First-principles data

compound & space group & theory & result \\
\hline
Ca3FeMgNaO14Si4 & P1 & r2SCAN+U, with HSE06's ε∞ & wavenumber of the highest vibrational mode at the Brillouin zone center with TO–LO splitting 1101 cm^-1 \\
CuMnO$_{2}$ (copper manganese oxide) & C2/m, no. 12 & r2SCAN+U, with HSE06's ε∞ & wavenumber of the highest vibrational mode at the Brillouin zone center with TO–LO splitting 747 cm^-1; static birefringence Δn(0) 0.935 \\